Simulation summary

According to rev-vdW-DF2, surface-bound CH₃F on aluminum-terminated Ni₂Al₃(101̄1) has a shortest bond from adsorbate F to surface Al of 2.16 Å, a longest C-H bond length within the adsorbate of 1.10 Å and a C-F bond length within the adsorbate of 1.44 Å.